Calculated properties

Within scalar-relativistic PBE0, an isolated He⁰–In⁰ atom pair (lowest state found, referenced to the free atoms) (remark: not checked against measurements) is found to have an interaction energy (0.7 Å apart) of 83.49 eV, an interaction energy (0.8 Å apart) of 53.83 eV, an interaction energy (0.9 Å apart) of 34.97 eV, an interaction energy (1 Å apart) of 22.82 eV, an interaction energy (1.1 Å apart) of 15.03 eV and an interaction energy (1.2 Å apart) of 10.02 eV.

C migration by the interstitial mechanism in BN in F-43m (path: the lowest for long-range travel, charge 0) was studied in DFT (r2SCAN) (remark: a rival form or path lies close; a doubtful electronic state; not checked against measurements), where its migration barrier at a hydrostatic volume change of -1.5% equals 1.826 eV, its migration barrier at a hydrostatic volume change of +1.5% equals 1.831 eV, its migration barrier at -2% biaxial strain in the (001) plane in the most favourable orientation equals 1.964 eV, its migration barrier at +2% biaxial strain in the (001) plane in the most favourable orientation equals 2.058 eV, its migration barrier at -1% strain under uniaxial stress along [110] in the most favourable orientation equals 1.829 eV and its migration barrier at +1% strain under uniaxial stress along [110] in the most favourable orientation equals 1.782 eV.

the gas-phase reaction HfCl4 + B(OH)(OSiH3)2 → Hf(OB(OSiH3)2)Cl3 + HCl (second reactant: a molecular model of boron's hydroxyl; surface modeled: silica) was studied in transition-state theory with Eckart tunneling on PBE0-D3(BJ)//ωB97X-D3(BJ) (remark: not checked against measurements; another of the model's groups binds in the highest saddle, which may lie too low), where its log10 of the rate constant in cm³ molecule⁻¹ s⁻¹ (100 °C, high-pressure limit) equals -15.7, its log10 of the rate constant in cm³ molecule⁻¹ s⁻¹ (200 °C, high-pressure limit) equals -15.7, its log10 of the rate constant in cm³ molecule⁻¹ s⁻¹ (300 °C, high-pressure limit) equals -15.6 and its log10 of the rate constant in cm³ molecule⁻¹ s⁻¹ (400 °C, high-pressure limit) equals -15.5.

Within r2SCAN+rVV10, a surface Al atom (bonded to 6 Ru and 3 Al, and to 2 C and Cr of the adsorbate; 0.1 Å below the adsorbate-free surface's top heavy atom) beside reacted Cr(CO)6 (split into C5CrO5 (on Al and Ru) and CO (on Al and Ru)) on bare RuAl(110) (coverage 1.00 per nm²) (remark: other products may be lower) is found to have a shortest bond length Al-Ru of 2.48 Å, a longest bond length Al-Ru of 2.65 Å, a shortest bond length Al-Al of 2.90 Å, a longest bond length Al-Al of 2.91 Å, a shortest bond length Al-C (to the adsorbate) of 2.21 Å and a longest bond length Al-C (to the adsorbate) of 2.36 Å.

Within DFT (r2SCAN), Ta at the coincidence interface of Mo(110) with Al-terminated α-Al2O3(0001) (most stable site, one solute atom per 0.77 nm², matched at 11:4 surface cells, rotated by 7.1°, Al2O3 strained by 2.4% and -3.9%) (remark: an idealized interface, with no sites tried inside the Al2O3) is found to have a shortest Ta-O distance from the solute of 1.96 Å, a shortest Ta-Mo distance from the solute of 2.70 Å, a Bader charge of the Ta solute of 1.60 e and a Voronoi volume of the Ta solute of 13.5 Å³.

Within ωB97X-D3(BJ), gaseous NO (name: nitric oxide) is found to have a N-O distance of 1.143 Å.

Within r2SCAN + transition-state theory, an O vacancy in amorphous In-Ga-Zn oxide (In:Ga:Zn = 1:4:1) (174-atom sample no. 5) (remark: a learned potential made the glass; not checked against measurements) is found to have a log10 of the defect's diffusivity in cm²/s (at 100 °C, Fermi level at the conduction band minimum, with trapping at charge 0) of -19.4, a log10 of the defect's diffusivity in cm²/s (at 200 °C, Fermi level at the conduction band minimum, with trapping at charge 0) of -15.7, a log10 of the defect's diffusivity in cm²/s (at 300 °C, Fermi level at the conduction band minimum, with trapping at charge 0) of -13.3 and a log10 of the defect's diffusivity in cm²/s (at 400 °C, Fermi level at the conduction band minimum, with trapping at charge 0) of -11.7.

Within DD-r2SCAN, Pd replacing Si in beta-trisilicon tetranitride in P6_3/m (μ_tot(q = +1) = 1 μB, μ_tot(q = 0) = 2 μB) (remark: the spin is unsure; such barriers missed their lab check, and real ones can be far lower) is found to have a classical capture barrier from the configuration-coordinate curves (hole capture at charge 0) of 0.02 eV and a Marcus capture barrier (hole capture at charge 0) of 0.01 eV.